First-principles data

r²SCAN+rVV10 gives Pt2In2Te5 (No. 164) a heat of formation of -0.4 eV/atom.
the RPA on formation and cohesion (on r²SCAN's orbitals) predicts that Ni3Cu13 (No. 38) has a cohesive energy E_coh from ACFDT-RPA of 3.43 eV/atom and a formation energy E_f at the RPA level of 0.02 eV/atom.